Computed values

1. Sc2Rh3Au3 (Pmmm), (013) surface: r²SCAN surface formation energy 1.87 J/m^2